Simulation summary

Within r²SCAN+rVV10, the reaction HfCl4 → HfCl3* + Cl* at a full inhibitor layer of butyltrihydroxysilane (bound by Si(nBu)(OH)3 + OH* → SiC4H11O3* + H2O; 4.2 per nm²), less one molecule per cell, on a-HfO₂ with an OH site density of 6.7 sites/nm² (1.19 nm² cell) (remark: not checked against measurements; one patch of a glass that a learned potential made; the inhibitors move aside, over an unknown barrier; the reference layer relaxed to a lower form; the top may be a constrained point on the way into the layer) is found to have a ΔE‡ relative to the separated reactants of -0.97 eV and an inhibitor-induced shift in transition-state energy (inhibited minus uninhibited surface, each at its best site) of 1.30 eV.